Calculated properties

Formula, Symmetry, Functional, Lowest optical phonon at the zone centre (negative if imaginary) [cm⁻¹]
P₂SSe₂, R3̄m, MACE-MPA-0+D3(BJ) (machine-learned potential), 60.08